Calculated properties

When cubic Ir4Ba7 (#217) is calculated with DFT-r2SCAN, the volume is 35 Å³/atom.